Q: What does DFT (r2SCAN) give for an O atom (bonded to 1 Ga and 2 Zn; 2.51 Å from the defect) at interstitial H (charge -1; as H on metal; nearest metals Zn at 1.8 Å, In at 1.9 Å, Zn at 2.5 Å, Ga at 2.8 Å and In at 3.1 Å) in InGaZnO$_4$ in a low-density amorphous state at 5.53 g/cm³ (remark: such values missed their lab check; a learned potential made the glass; usually not the lowest form at this charge)?
A: The nuclear quadrupole coupling constant C_Q of ¹⁷O is 5.16 MHz and the asymmetry parameter of the nuclear quadrupole interaction is 0.50.